the junction between SrSnxTi1−xO3 (x = 0.25) and PbTiO3 on PbTiO3(001) was studied in a dielectric-dependent hybrid + SOC, where its barrier height for holes going from SrSn0.25Ti0.75O3 to PbTiO3 equals -1.077 eV, its calculated band gap of SrSn0.25Ti0.75O3 equals 3.757 eV and its calculated band gap of PbTiO3 equals 2.467 eV.
a Ni2Si/In2AsP(001) stack was studied in r2SCAN, where its specific interface energy γi equals 1.29 J m-2.
the junction between Si0.25Ge0.65625Sn0.09375 and Ge on Ge(110) was studied in HSE06 + SOC, where its barrier height for electrons going from Si0.25Ge0.65625Sn0.09375 to Ge equals 0.010 eV, its barrier height for holes going from Si0.25Ge0.65625Sn0.09375 to Ge equals -0.026 eV, its calculated band gap of Si0.25Ge0.65625Sn0.09375 equals 0.732 eV and its calculated band gap of Ge equals 0.716 eV.
a Cmcm YBO3(100)/Cmcm SnSe(010) junction was studied in r²SCAN+rVV10 with HSE06 band edges, where its barrier height for holes going from YBO3 to SnSe equals -3.22 eV and its barrier height for electrons going from SnSe to YBO3 equals 3.41 eV.
Within r²SCAN+rVV10 with HSE06 band edges, Fm-3m TbAs(100)/P4/nmm BaZrN2(001) (remark: this method failed a lab check: a barrier's change between two metals on one substrate; 4f levels left out) is found to have an electron injection barrier of 0.16 eV and a hole injection barrier of 1.83 eV.
Within r²SCAN+rVV10, InSe/WSeS bilayer is found to have an Eb of 14.41 meV Å⁻², an interfacial distance of 3.42 Å and an interface dipole Δ of 0.001 eV.
Within r²SCAN+rVV10, a P4/nmm TaMoN(001)/P-4m2 CdZnTe2(001) [zincblende (100)] junction is found to have a shortest nearest-neighbor distance across the interface of 2.02 Å and an interface dipole Δ of -0.77 eV.
P63/mmc MnAs(10-11) on P41212 SiO2(001) was studied in r²SCAN+rVV10 with HSE06 band edges (remark: this method failed a lab check: a barrier's change between two metals on one substrate), where its electron injection barrier equals 3.12 eV and its hole injection barrier equals 4.43 eV.
a P63/mmc La(0001)/I4/mmm TiGa3(101) junction was studied in r²SCAN+rVV10, where its interface separation energy equals 2.75 J m-2, its shortest nearest-neighbor distance across the interface equals 2.94 Å and its ΔΦ (La relative to TiGa3) equals -1.11 eV.
a Fm-3m LaMg3(110)/P42/nmc ZrO2(100) junction was studied in r²SCAN+rVV10 (remark: this method failed a lab check: work of separation), where its interface separation energy equals 1.51 J m-2.
InP/In0.625Al0.375As0.1875P0.8125 on InP(001) was studied in HSE06 + SOC, where its barrier height for electrons going from InP to In0.625Al0.375As0.1875P0.8125 equals 0.411 eV, its barrier height for holes going from InP to In0.625Al0.375As0.1875P0.8125 equals -0.007 eV, its calculated band gap of InP equals 1.384 eV and its calculated band gap of In0.625Al0.375As0.1875P0.8125 equals 1.788 eV.
a WC/Si(110) stack was studied in r2SCAN, where its specific interface energy γi equals 2.31 J m-2.
Within HSE06, substitutional Se on the Si site at the TiSi(001)/Si(111) interface (1.95×10¹⁴ cm⁻²) (remark: a lone dopant may differ; an idealized interface; the same calculation in r2SCAN failed its lab check) is found to have an electron SBH of 0.19 eV and a barrier height for hole injection from the contact of 0.96 eV.
Within r²SCAN+rVV10 with HSE06 band edges, Pnma YScO3(001) on P63/m Si3N4(10-10) is found to have a barrier height for holes going from YScO3 to Si3N4 of -1.76 eV and a barrier height for electrons going from Si3N4 to YScO3 of -1.24 eV.
a P63/mmc Lu(10-11)/F-43m NbRuSb(110) junction was studied in r²SCAN+rVV10, where its shortest nearest-neighbor distance across the interface equals 2.73 Å and its interface dipole Δ equals -0.52 eV.
Within HSE06 + SOC, the junction between GaAs1−xSbx (x = 0.9375) and InxGa1−xAs (x = 0.9375) on InAs(001) is found to have a barrier height for electrons going from GaAs0.0625Sb0.9375 to In0.9375Ga0.0625As of -0.814 eV, a barrier height for holes going from GaAs0.0625Sb0.9375 to In0.9375Ga0.0625As of 0.543 eV, a calculated band gap of GaAs0.0625Sb0.9375 of 0.548 eV and a calculated band gap of In0.9375Ga0.0625As of 0.277 eV.